compound; space group; system; functional; remark; result
amorphous HfO2 with 6.7 OH per nm²; -; "tetrakis(ethylmethylamido)hafnium adsorbed on a full inhibitor layer of butylphosphonic acid (bound by BuPO3H2 + OH* → PC4H10O3* + H2O; 3.3 per nm²), 1.19 nm² cell"; r²SCAN+rVV10; "not checked against measurements; one patch of a glass that a learned potential made"; molecular adsorption energy (negative if bound) -0.80 eV
MgNiGe; Pnma, #62; -; PBEsol + Boltzmann transport; the same calculation in r2SCAN missed its lab check; "electron mean free path at 295 K, as ρλ over the phonon-limited resistivity (along a) 7.13 nm; electron mean free path at 295 K, as ρλ over the phonon-limited resistivity (along b) 8.13 nm; electron mean free path at 295 K, as ρλ over the phonon-limited resistivity (along c) 9.29 nm; current-weighted electron mean free path at 295 K (along a) 8.65 nm; current-weighted electron mean free path at 295 K (along b) 9.57 nm; current-weighted electron mean free path at 295 K (along c) 11.3 nm"